First-principles data

## gaseous WCl4Br, name: bromotetrachlorotungsten
ωB97X-D3(BJ) results
maximum bond angle θ(Cl-W-Cl): 179 °